Relaxed structures from a DFT study of these cases:
- an O vacancy with added N near the interface of monoclinic HfO2(001) on amorphous SiO2
- an O vacancy near the interface of monoclinic HfO2(001) on amorphous SiO2

They can include metastable forms and reference structures, such as a clean host or a free molecule. Learned potentials proposed many of the starting structures, and made any amorphous part.

A periodic cell (Hf50NO177Si39, charge +4, net moment 1 μB), relaxed in r2SCAN:
267
Lattice="11.4649 0 0 0.1224 11.5557 0 0 0 26.6217" pbc="T T T"
O 0.533 4.085 0.018
O 10.481 1.819 0.089
O 1.268 6.726 0.124
O 2.929 8.652 0.086
O 7.944 8.813 0.094
O 3.443 11.328 0.079
O 6.133 4.153 0.297
O 2.778 2.291 0.527
O 9.656 5.267 0.528
O 0.615 9.273 0.489
O 7.45 0.238 0.61
Hf 5.68 11.386 0.645
O 5.364 7.005 0.729
Hf 9.996 8.996 0.948
Hf 3.476 6.811 1.098
Hf 0.773 2.212 1.187
Hf 7.755 4.465 1.208
Hf 9.125 0.76 1.375
Hf 4.718 3.174 1.375
Hf 2.411 10.114 1.53
Hf 0.103 5.539 1.561
Hf 6.795 7.96 1.614
O 1.177 0.294 1.768
O 8.301 2.663 1.804
O 3.608 4.884 1.753
O 5.854 9.708 1.883
O 10.676 7.337 1.999
O 5.468 1.438 2.377
O 7.74 6.15 2.429
O 10.136 10.666 2.408
O 0.904 3.771 2.52
O 3.283 8.349 2.567
O 10.816 1.735 2.731
O 8.605 8.641 2.697
O 6.302 4.009 2.816
O 1.707 6.285 2.758
O 3.853 10.948 2.788
O 3.535 2.84 3.239
O 10.326 5.094 3.209
O 8.137 0.529 3.272
O 1.251 9.726 3.279
O 5.871 7.552 3.457
Hf 0.326 11.541 3.64
Hf 7.142 2.264 3.651
Hf 2.603 4.588 3.664
Hf 9.489 6.955 3.67
Hf 4.852 9.338 3.732
Hf 3.973 1.041 4.016
Hf 10.845 3.323 4.133
Hf 6.327 5.671 4.134
Hf 1.747 7.926 4.112
Hf 8.671 10.28 4.07
O 1.932 0.78 4.402
O 4.316 5.374 4.448
O 8.848 3.009 4.515
O 6.658 10.004 4.469
O 11.215 7.536 4.57
O 5.869 1.296 5.044
O 1.29 3.604 5.091
O 8.22 5.907 5.101
O 3.622 8.241 5.134
O 10.548 10.516 5.067
O 11.13 1.442 5.336
O 6.596 3.781 5.386
O 2.034 6.043 5.388
O 8.937 8.362 5.362
O 4.376 10.703 5.364
O 3.596 2.025 5.918
O 8.283 11.294 5.916
O 10.486 4.366 5.959
O 5.948 6.608 6.036
O 1.348 8.935 5.957
Hf 1.583 1.738 6.252
Hf 8.481 4.024 6.333
Hf 3.91 6.31 6.292
Hf 10.83 8.606 6.322
Hf 6.292 10.961 6.28
Hf 9.901 0.392 6.702
Hf 5.33 2.746 6.678
Hf 7.718 7.314 6.744
Hf 3.081 9.663 6.701
Hf 0.746 5.047 6.771
O 2.102 11.417 7.012
O 4.356 4.527 7.126
O 6.734 9.112 7.122
O 8.982 2.207 7.162
O 11.283 6.846 7.248
O 6.22 1.047 7.668
O 1.649 3.351 7.709
O 3.934 7.901 7.703
O 10.902 10.256 7.692
O 8.572 5.647 7.767
O 0.099 1.283 7.955
O 7.031 3.605 8.007
O 2.413 5.906 8.044
O 4.765 10.507 7.964
O 9.312 8.218 8.053
O 8.773 0 8.526
O 4.31 2.46 8.529
O 11.146 4.697 8.647
O 2.083 9.307 8.613
O 6.669 7.016 8.686
Hf 5.502 8.64 8.722
Hf 7.933 1.84 8.921
Hf 3.309 4.207 8.946
Hf 1.14 11.137 8.864
Hf 10.205 6.505 9.061
Hf 4.736 0.681 9.239
Hf 0.171 2.877 9.365
Hf 7.11 5.166 9.425
Hf 2.414 7.485 9.449
Hf 9.552 9.829 9.363
O 2.76 0.313 9.592
O 9.654 2.381 9.917
O 5.089 4.891 9.869
O 0.483 7.127 9.954
O 6.945 9.626 9.973
O 11.345 10.101 10.219
O 6.611 0.815 10.314
O 2.057 3.123 10.292
O 8.962 5.375 10.412
O 4.382 7.761 10.401
O 0.511 0.969 10.544
O 7.339 3.286 10.55
N 5.723 9.983 10.489
O 2.807 5.578 10.64
O 9.632 7.989 10.702
O 4.364 1.606 11.07
O 9.037 10.953 11.094
O 11.29 3.813 11.29
O 2.136 8.694 11.28
Hf 2.374 1.16 11.512
Hf 9.243 3.638 11.6
O 6.701 6.126 11.562
Hf 4.728 5.832 11.659
Hf 6.173 2.19 11.837
Hf 11.492 8.315 11.752
Hf 10.668 0.077 11.878
Hf 7.258 10.531 11.935
Hf 1.613 4.501 12.001
Hf 4.085 9.322 11.952
O 3.127 10.96 12.061
O 5.006 3.831 12.516
Hf 8.402 6.98 12.462
O 7.624 8.773 12.521
O 1.527 7.08 12.578
O 10.959 9.907 12.716
O 2.562 2.841 12.848
O 9.707 1.692 12.884
O 7.304 0.724 13.007
O 0.846 0.6 13.115
O 7.666 3.115 13.059
O 9.445 4.958 13.087
O 4.085 7.687 13.111
O 3.254 5.405 13.247
O 10.481 7.137 13.178
O 5.487 10.52 13.158
O 4.782 1.557 13.616
Si 4.006 3.055 13.589
O 0.598 5.021 13.599
Si 2.751 6.893 13.673
Si 8.326 1.801 13.763
Si 10.634 5.655 13.966
Si 5.053 0.051 14.348
O 1.629 9.81 14.274
O 8.082 6.879 14.398
Si 0.887 11.282 14.49
O 10.819 11.066 15.021
O 3.873 3.519 15.072
O 2.294 7.394 15.126
O 3.931 11.013 15.117
O 6.189 0.287 15.437
O 8.236 1.766 15.366
O 10.47 5.412 15.541
O 8.968 9.135 15.452
Si 1.603 8.808 15.58
O 1.558 0.43 15.724
Si 8.244 7.697 15.786
O 11.507 8.675 15.933
Si 10.333 9.817 15.978
Si 6.906 1.444 16.319
O 5.994 2.785 16.426
O 6.791 7.905 16.419
Si 2.914 11.136 16.372
Si 4.6 3.627 16.518
O 4.778 5.207 16.746
O 2.427 9.616 16.725
O 9.09 6.954 16.966
Si 10.303 5.896 17.096
O 3.539 3.008 17.544
O 10.163 10.376 17.457
O 3.462 0.359 17.59
O 0.208 6.609 17.559
O 4.588 7.754 17.64
O 7.195 0.842 17.774
Si 6.094 8.368 17.796
Si 4.226 6.192 17.925
O 6.327 9.958 17.859
O 2.653 6.003 18.114
O 10.035 4.738 18.224
Si 3.097 1.727 18.412
O 1.518 1.713 18.695
Si 1.246 6.396 18.781
Si 7.029 11.108 18.763
Si 10.06 10.61 19.05
O 5.017 5.698 19.242
O 6.664 7.752 19.196
O 10.75 0.392 19.416
O 8.471 10.704 19.392
O 1.402 7.756 19.615
O 3.999 1.766 19.729
Si 10.733 4.416 19.694
O 0.676 5.219 19.728
Si 0.382 1.493 19.839
O 10.777 9.386 19.838
O 5.936 11.384 19.913
O 11.022 2.863 19.962
Si 6.164 6.479 20.062
O 7.408 5.51 20.341
O 1.82 10.18 20.443
Si 0.751 8.953 20.454
Si 4.818 0.801 20.727
O 9.82 4.889 20.948
O 1.168 1.049 21.208
O 5.468 6.847 21.498
O 3.663 0.029 21.594
O 5.839 1.716 21.569
Si 8.349 5.032 21.561
Si 2.18 11.286 21.586
O 5.198 4.21 21.997
O 0.545 8.507 22.008
O 7.747 3.617 22.142
Si 6.251 3.029 22.376
Si 5.037 5.718 22.567
O 8.313 6.175 22.741
O 1.674 10.654 23.023
O 3.547 5.864 23.151
Si 0.747 9.345 23.365
O 6.067 2.559 23.935
O 5.98 5.824 23.884
Si 7.382 6.582 24.006
O 10.775 9.739 23.986
O 10.14 0.65 24.313
O 1.656 4.641 24.297
O 7.106 8.148 24.255
O 11.192 2.953 24.391
Si 3.15 5.123 24.52
O 1.398 8.417 24.538
O 8.272 10.405 24.503
O 3.529 1.48 24.584
O 10.672 5.477 24.733
Si 9.809 10.725 24.789
Si 4.817 2.463 24.912
O 4.11 3.927 25.023
Si 0.281 4.324 25.022
Si 11.079 1.581 25.182
Si 7.269 9.395 25.272
O 8.105 6.02 25.368
O 1.125 1.088 25.685
O 5.933 10.167 25.719
O 3.217 6.204 25.755
Si 9.665 6.184 25.769
Si 2.765 1.105 25.963
O 10.169 7.674 26.026
Si 1.45 8.258 26.122
O 5.212 1.821 26.376
O 9.976 10.738 26.424

A periodic cell (Hf50NO177Si39, charge +3), relaxed in r2SCAN:
267
Lattice="11.4649 0 0 0.1224 11.5557 0 0 0 26.6217" pbc="T T T"
O 0.531 4.084 0.034
O 10.49 1.832 0.09
O 2.871 8.647 0.078
O 7.935 8.836 0.111
O 3.45 11.325 0.078
O 1.165 6.743 0.179
O 6.135 4.146 0.283
O 2.78 2.288 0.512
O 9.642 5.282 0.533
O 0.573 9.312 0.477
O 7.438 0.266 0.616
Hf 5.651 11.396 0.683
O 5.424 6.988 0.759
Hf 3.505 6.783 0.977
Hf 9.986 9.005 0.967
Hf 0.776 2.228 1.197
Hf 7.753 4.484 1.219
Hf 9.136 0.777 1.385
Hf 4.7 3.181 1.379
Hf 2.395 10.102 1.526
Hf 0.117 5.569 1.56
O 3.597 4.887 1.745
Hf 6.815 7.971 1.655
O 1.177 0.307 1.767
O 8.291 2.675 1.789
O 5.858 9.715 1.885
O 10.639 7.351 2.004
O 5.466 1.44 2.366
O 10.125 10.68 2.402
O 0.902 3.769 2.53
O 7.743 6.152 2.453
O 3.281 8.354 2.547
O 10.802 1.741 2.729
O 8.602 8.655 2.72
O 6.292 4.016 2.813
O 1.686 6.274 2.787
O 3.857 10.96 2.758
O 3.531 2.84 3.224
O 10.321 5.104 3.223
O 8.131 0.545 3.272
O 1.236 9.727 3.257
O 5.879 7.564 3.481
Hf 0.326 11.55 3.642
Hf 7.133 2.279 3.668
Hf 2.601 4.601 3.671
Hf 9.491 6.957 3.694
Hf 4.833 9.338 3.726
Hf 3.967 1.042 4.017
Hf 10.846 3.341 4.138
Hf 1.757 7.927 4.098
Hf 8.661 10.296 4.084
Hf 6.322 5.677 4.155
O 1.93 0.776 4.402
O 8.844 3.021 4.508
O 4.316 5.37 4.459
O 6.651 10.007 4.469
O 11.22 7.538 4.57
O 5.864 1.3 5.039
O 1.294 3.617 5.094
O 8.216 5.912 5.118
O 3.623 8.241 5.127
O 10.542 10.532 5.058
O 11.135 1.451 5.337
O 4.367 10.714 5.337
O 6.595 3.776 5.389
O 2.039 6.055 5.397
O 8.944 8.369 5.378
O 3.592 2.04 5.901
O 1.342 8.973 5.908
O 8.277 11.3 5.922
O 10.486 4.372 5.961
O 5.947 6.607 6.051
Hf 1.582 1.747 6.261
Hf 8.479 4.03 6.344
Hf 3.907 6.306 6.316
Hf 10.841 8.612 6.326
Hf 6.281 10.956 6.283
Hf 9.903 0.397 6.709
Hf 5.321 2.739 6.695
Hf 3.073 9.664 6.689
Hf 0.753 5.053 6.782
Hf 7.719 7.32 6.765
O 2.131 11.444 7.025
O 4.364 4.522 7.136
O 6.745 9.119 7.132
O 8.985 2.213 7.155
O 11.295 6.858 7.253
O 6.222 1.039 7.668
O 1.646 3.35 7.711
O 3.932 7.914 7.695
O 10.894 10.259 7.678
O 8.576 5.647 7.78
O 4.761 10.505 7.925
O 0.105 1.279 7.959
O 7.03 3.607 8.011
O 2.424 5.898 8.046
O 9.313 8.213 8.073
O 8.783 0.01 8.534
O 4.285 2.428 8.526
O 2.03 9.291 8.521
O 11.145 4.699 8.638
O 6.677 7.028 8.692
Hf 5.498 8.651 8.744
Hf 7.937 1.854 8.924
Hf 1.152 11.133 8.867
Hf 3.316 4.203 8.969
Hf 10.213 6.506 9.072
Hf 4.756 0.643 9.263
Hf 0.18 2.884 9.374
Hf 7.109 5.176 9.445
Hf 9.542 9.833 9.374
Hf 2.428 7.519 9.452
O 2.787 0.214 9.662
O 9.661 2.385 9.91
O 5.1 4.874 9.868
O 0.503 7.104 9.957
O 6.861 9.676 9.979
O 11.329 10.126 10.196
O 6.635 0.854 10.305
O 2.052 3.137 10.3
O 8.972 5.393 10.434
O 4.395 7.728 10.362
N 5.595 10.09 10.48
O 0.523 0.971 10.55
O 7.36 3.303 10.557
O 2.83 5.581 10.648
O 9.674 7.967 10.723
O 4.368 1.627 11.06
O 9.019 10.911 11.114
O 2.159 8.797 11.155
O 11.281 3.851 11.268
Hf 2.381 1.174 11.533
O 6.711 6.118 11.536
Hf 9.248 3.622 11.606
Hf 4.723 5.844 11.66
Hf 6.175 2.196 11.837
Hf 0.128 8.245 11.76
Hf 10.673 0.025 11.86
Hf 3.975 9.334 11.875
Hf 7.188 10.514 11.916
Hf 1.585 4.55 12.044
O 3.188 11.055 12.238
Hf 8.448 6.96 12.402
O 7.618 8.739 12.448
O 5.03 3.843 12.516
O 1.494 6.889 12.601
O 11.024 9.857 12.69
O 2.572 2.86 12.844
O 9.707 1.671 12.859
O 7.3 0.708 12.991
O 4.042 7.679 13.032
O 0.826 0.602 13.115
O 7.669 3.096 13.065
O 9.398 4.946 13.102
O 10.511 7.074 13.18
O 5.508 10.495 13.195
O 3.299 5.371 13.293
O 4.802 1.575 13.603
Si 4.014 3.078 13.581
Si 2.736 6.862 13.644
Si 8.329 1.772 13.744
O 0.519 4.802 13.665
Si 10.625 5.59 13.976
Si 5.047 0.06 14.333
O 1.643 9.811 14.269
O 8.081 6.912 14.362
Si 0.886 11.277 14.48
O 10.812 11.047 14.996
O 3.88 3.478 15.086
O 2.321 7.401 15.105
O 3.924 11.061 15.133
O 6.175 0.301 15.438
O 8.248 1.742 15.352
O 8.974 9.134 15.463
O 10.435 5.399 15.559
Si 1.625 8.804 15.566
O 1.528 0.417 15.739
Si 8.242 7.697 15.767
O 11.526 8.67 15.929
Si 10.349 9.807 15.969
Si 6.916 1.444 16.305
O 6.025 2.8 16.44
O 6.785 7.902 16.397
Si 2.903 11.143 16.376
Si 4.617 3.62 16.516
O 4.772 5.208 16.729
O 2.439 9.612 16.72
O 9.068 6.95 16.963
Si 10.282 5.891 17.104
O 10.189 10.376 17.449
O 3.429 0.356 17.616
O 3.569 3.009 17.564
O 0.188 6.605 17.572
O 4.591 7.751 17.638
O 7.206 0.837 17.764
Si 6.1 8.359 17.781
Si 4.225 6.187 17.911
O 6.34 9.947 17.855
O 2.65 6.011 18.11
O 10.021 4.736 18.241
Si 3.1 1.736 18.426
O 1.522 1.758 18.718
Si 7.04 11.106 18.748
Si 1.239 6.386 18.78
Si 10.074 10.609 19.039
O 5.025 5.682 19.221
O 6.678 7.731 19.174
O 10.768 0.389 19.412
O 8.484 10.704 19.38
O 1.388 7.736 19.634
O 4.003 1.762 19.744
Si 10.73 4.41 19.703
O 0.684 5.194 19.719
O 10.78 9.386 19.836
Si 0.387 1.497 19.852
O 5.945 11.378 19.901
O 11.006 2.855 19.99
Si 6.173 6.461 20.042
O 7.418 5.493 20.33
Si 0.745 8.943 20.464
O 1.826 10.161 20.452
Si 4.831 0.79 20.726
O 9.831 4.902 20.96
O 1.175 1.031 21.214
O 5.476 6.833 21.473
O 3.675 0.012 21.592
O 5.863 1.698 21.565
Si 8.354 5.034 21.563
Si 2.191 11.268 21.592
O 5.228 4.195 21.972
O 0.522 8.511 22.019
O 7.767 3.612 22.146
Si 6.27 3.016 22.372
Si 5.036 5.702 22.54
O 8.305 6.189 22.732
O 1.692 10.633 23.03
O 3.543 5.832 23.097
Si 0.738 9.341 23.382
O 6.084 2.536 23.927
O 5.978 5.821 23.859
Si 7.372 6.584 24.004
O 10.772 9.783 23.986
O 10.123 0.687 24.321
O 1.687 4.698 24.34
O 7.094 8.15 24.273
O 11.232 2.977 24.395
Si 3.2 5.175 24.535
O 8.266 10.405 24.496
O 3.552 1.442 24.585
O 1.343 8.394 24.557
O 10.678 5.488 24.749
Si 9.796 10.757 24.789
Si 4.822 2.454 24.898
O 4.111 3.899 24.972
Si 0.314 4.354 25.039
Si 11.088 1.605 25.182
Si 7.266 9.401 25.286
O 8.102 6.011 25.354
O 1.126 1.075 25.666
O 3.393 6.221 25.716
O 5.942 10.197 25.731
Si 9.658 6.192 25.773
Si 2.76 1.096 25.957
O 10.12 7.701 26.013
Si 1.38 8.226 26.148
O 5.222 1.835 26.376
O 9.937 10.768 26.427

A periodic cell (Hf50NO177Si39, charge +2, net moment 1 μB), relaxed in r2SCAN:
267
Lattice="11.4649 0 0 0.1224 11.5557 0 0 0 26.6217" pbc="T T T"
O 0.519 4.099 0.039
O 10.472 1.859 0.084
O 2.874 8.666 0.08
O 7.927 8.871 0.113
O 3.432 11.337 0.105
O 1.184 6.748 0.214
O 6.099 4.186 0.293
O 2.759 2.31 0.51
O 9.63 5.31 0.546
O 0.578 9.319 0.504
O 7.439 0.282 0.6
Hf 5.67 11.425 0.641
O 5.474 7.031 0.728
Hf 3.561 6.803 0.892
Hf 9.982 9.037 0.955
Hf 0.758 2.255 1.199
Hf 7.717 4.526 1.213
Hf 9.109 0.815 1.374
Hf 4.682 3.214 1.365
Hf 2.384 10.111 1.544
Hf 0.117 5.604 1.566
O 3.571 4.938 1.747
Hf 6.805 8.033 1.669
O 1.161 0.326 1.771
O 8.272 2.719 1.795
O 5.816 9.764 1.889
O 10.618 7.38 2.007
O 5.44 1.474 2.361
O 10.106 10.718 2.393
O 0.889 3.793 2.534
O 7.725 6.193 2.461
O 3.261 8.366 2.57
O 10.786 1.776 2.726
O 8.594 8.696 2.728
O 6.266 4.056 2.812
O 3.807 10.978 2.82
O 1.616 6.291 2.864
O 3.516 2.883 3.225
O 10.305 5.14 3.238
O 8.11 0.58 3.268
O 1.22 9.755 3.289
O 5.856 7.608 3.486
Hf 0.185 0.025 3.632
Hf 7.114 2.317 3.65
Hf 2.592 4.646 3.682
Hf 9.48 6.99 3.691
Hf 4.803 9.371 3.746
Hf 3.945 1.086 4.01
Hf 10.833 3.377 4.129
Hf 6.296 5.719 4.147
Hf 1.744 7.954 4.124
Hf 8.643 10.332 4.072
O 1.903 0.838 4.395
O 8.826 3.054 4.506
O 4.294 5.425 4.478
O 6.625 10.054 4.467
O 11.2 7.585 4.583
O 5.838 1.342 5.03
O 10.515 10.568 5.043
O 1.274 3.66 5.1
O 8.199 5.945 5.119
O 3.618 8.281 5.179
O 11.107 1.486 5.327
O 6.573 3.825 5.376
O 2.034 6.101 5.449
O 8.923 8.403 5.393
O 4.351 10.741 5.405
O 3.56 2.076 5.899
O 8.246 11.334 5.918
O 10.472 4.402 5.969
O 5.936 6.645 6.045
O 1.342 8.964 5.973
Hf 1.556 1.772 6.255
Hf 8.46 4.064 6.326
Hf 10.824 8.645 6.341
Hf 6.265 10.989 6.286
Hf 3.904 6.392 6.354
Hf 9.872 0.435 6.681
Hf 5.284 2.802 6.667
Hf 0.735 5.093 6.782
Hf 7.705 7.337 6.755
Hf 3.071 9.682 6.759
O 2.051 11.437 6.987
O 8.925 2.239 7.142
O 4.337 4.595 7.143
O 6.718 9.14 7.118
O 11.269 6.893 7.276
O 6.167 1.095 7.647
O 10.826 10.302 7.642
O 1.616 3.393 7.718
O 8.564 5.67 7.78
O 3.964 7.957 7.81
O 0.038 1.329 7.926
O 6.993 3.647 7.988
O 4.767 10.52 8.038
O 2.403 5.962 8.104
O 9.28 8.219 8.109
O 8.739 0.061 8.538
O 4.253 2.528 8.48
O 11.11 4.736 8.635
O 2.018 9.352 8.617
O 6.632 7.015 8.674
Hf 1.023 11.163 8.831
Hf 7.86 1.876 8.893
Hf 5.661 8.741 8.852
Hf 3.299 4.26 8.969
Hf 10.202 6.534 9.091
Hf 4.668 0.718 9.213
Hf 0.1 2.919 9.337
Hf 7.095 5.179 9.418
Hf 9.311 9.862 9.384
O 2.614 0.511 9.482
Hf 2.473 7.574 9.491
O 9.589 2.438 9.857
O 5.089 4.909 9.875
O 7.153 9.621 9.874
O 0.535 7.094 9.982
O 11.185 10.198 10.156
O 6.536 0.796 10.287
O 1.973 3.199 10.309
O 8.935 5.354 10.414
O 0.41 1.036 10.54
O 7.278 3.278 10.533
O 4.459 7.915 10.508
O 2.872 5.611 10.729
O 9.687 7.863 10.813
N 4.483 10.718 10.848
O 4.283 1.843 10.964
O 8.977 10.888 11.227
O 11.215 3.867 11.255
O 2.094 8.749 11.293
Hf 2.301 1.353 11.364
Hf 9.183 3.614 11.573
O 6.714 6.085 11.574
Hf 4.762 5.726 11.73
O 3.499 11.096 11.705
Hf 6.119 2.134 11.815
Hf 0.105 8.085 11.83
Hf 7.116 10.409 11.765
Hf 10.801 11.473 11.842
Hf 1.497 4.559 12.069
Hf 3.835 9.1 12.101
Hf 8.424 6.952 12.444
O 7.561 8.706 12.479
O 5.053 3.824 12.582
O 1.517 6.719 12.716
O 11.098 9.752 12.684
O 9.711 1.549 12.848
O 2.508 2.839 12.826
O 1.049 0.397 12.964
O 7.219 0.617 12.951
O 7.662 2.992 13.012
O 9.321 4.891 13.118
O 4.092 7.362 13.133
O 5.471 10.409 13.162
O 10.523 6.969 13.25
O 3.238 5.106 13.447
O 4.735 1.524 13.502
Si 3.935 3.107 13.585
Si 8.307 1.651 13.676
O 0.419 4.629 13.701
Si 2.746 6.621 13.766
Si 10.557 5.468 14.019
O 1.817 9.66 14.188
Si 5.08 0.044 14.255
O 8.148 6.885 14.418
Si 1.011 11.14 14.364
O 10.933 10.963 14.888
O 3.949 11.011 15.037
O 3.854 3.234 15.148
O 2.388 7.273 15.197
O 8.251 1.659 15.294
O 6.136 0.306 15.421
O 9.064 9.119 15.497
O 1.577 0.32 15.643
O 10.391 5.298 15.612
Si 1.735 8.719 15.564
Si 8.321 7.682 15.799
O 0.168 8.648 15.903
Si 10.457 9.79 15.938
Si 6.934 1.418 16.274
Si 2.973 11.112 16.313
O 6.082 2.797 16.444
O 6.859 7.891 16.416
Si 4.639 3.556 16.519
O 4.729 5.166 16.623
O 2.544 9.574 16.682
O 9.151 6.961 17.014
Si 10.316 5.847 17.14
O 10.358 10.421 17.401
O 3.486 0.363 17.529
O 0.264 6.523 17.555
O 4.638 7.695 17.608
O 7.224 0.799 17.729
O 3.647 3.01 17.652
Si 6.136 8.328 17.781
Si 4.279 6.127 17.867
O 6.33 9.923 17.851
O 2.717 5.963 18.164
O 10.05 4.722 18.305
Si 3.153 1.69 18.425
O 1.572 1.697 18.707
Si 7.083 11.067 18.719
Si 1.292 6.35 18.795
Si 10.154 10.596 18.996
O 5.165 5.587 19.104
O 6.711 7.709 19.175
O 8.551 10.649 19.279
O 10.806 0.379 19.442
O 1.43 7.718 19.621
O 4.043 1.649 19.744
Si 10.775 4.39 19.757
O 0.721 5.19 19.762
O 10.843 9.366 19.794
Si 0.452 1.467 19.868
O 6.04 11.332 19.921
O 11.091 2.836 20.015
Si 6.224 6.406 20.008
O 7.484 5.475 20.342
Si 0.793 8.923 20.463
O 1.884 10.132 20.454
Si 4.901 0.724 20.744
O 9.873 4.853 21.02
O 1.259 1 21.215
O 5.449 6.77 21.394
O 5.917 1.669 21.556
Si 8.387 5.017 21.603
Si 2.258 11.226 21.608
O 3.872 11.499 21.615
O 5.243 4.157 21.945
O 0.547 8.502 22.015
O 7.78 3.603 22.181
Si 6.284 2.991 22.383
Si 5.034 5.668 22.504
O 8.327 6.192 22.745
O 3.541 5.798 23.049
O 1.737 10.597 23.033
Si 0.748 9.33 23.391
O 5.987 5.822 23.808
O 6.061 2.505 23.924
O 10.78 9.812 23.947
Si 7.373 6.591 24.008
O 10.117 0.706 24.311
O 1.677 4.743 24.347
O 7.094 8.155 24.271
O 11.246 2.991 24.395
Si 3.205 5.191 24.519
O 8.274 10.408 24.484
O 3.52 1.428 24.584
O 1.32 8.387 24.58
O 10.66 5.494 24.758
Si 9.803 10.769 24.783
Si 4.789 2.445 24.891
O 4.095 3.893 24.932
Si 0.312 4.374 25.047
Si 11.079 1.62 25.183
Si 7.263 9.418 25.281
O 8.092 6.015 25.36
O 1.109 1.076 25.675
O 3.462 6.253 25.659
O 5.929 10.207 25.702
Si 9.65 6.212 25.785
Si 2.744 1.101 25.97
O 10.114 7.721 26.011
Si 1.375 8.227 26.178
O 5.192 1.843 26.37
O 9.964 10.781 26.409
